{"compound": "Ba2 Mn1 O6 Sn1", "space_group": "R-3m", "method": "r²SCAN", "net magnetic moment μ [μ_B/atom]": 0.00}
{"compound": "As1 Cs1 F6", "space_group": "R-3m", "method": "r2SCAN+rVV10", "net magnetic moment μ [μ_B/atom]": 0.00}
{"compound": "O7 Re2 Y2", "space_group": "Fd-3m", "method": "r²SCAN", "net magnetic moment μ [μ_B/atom]": 0.00}
{"compound": "Fe2 Na1 O4", "space_group": "P2/m", "method": "r2SCAN+U", "net magnetic moment μ [μ_B/atom]": 1.00}
{"compound": "Ir4 Mn4 P1", "space_group": "P4/nmm", "method": "r²SCAN", "net magnetic moment μ [μ_B/atom]": 0.00}
{"compound": "Fe2 O4 Ti1", "space_group": "C2/c", "method": "r2SCAN+U", "net magnetic moment μ [μ_B/atom]": 0.00, "measured": "Fe2 O4 Ti1 (ulvöspinel, Fd-3m): saturation moment per atom = 0.029 μB (in a saturating field, approximate; weak net moment of a nominal antiferromagnet)"}
{"compound": "Eu1 Sn3", "space_group": "Pm-3m", "method": "PBE", "net magnetic moment μ [μ_B/atom]": 0.00}
{"compound": "CrB-type SrSi", "space_group": "Cmcm", "method": "r²SCAN", "net magnetic moment μ [μ_B/atom]": 0.00}
{"compound": "Si", "space_group": "P2/m", "method": "PBEsol", "net magnetic moment μ [μ_B/atom]": 0.00}
{"compound": "Co6 H2 Ni1 Rh1", "space_group": "Fm-3m", "method": "r²SCAN", "net magnetic moment μ [μ_B/atom]": 1.19}
{"compound": "Ba10 I8 O15 Tb6", "space_group": "Pmmm", "method": "r2SCAN+rVV10", "remark": "4f moments left out", "net magnetic moment μ [μ_B/atom]": 0.00}
{"compound": "LiMgPd2", "space_group": "Fm-3m", "method": "PBE", "net magnetic moment μ [μ_B/atom]": 0.00}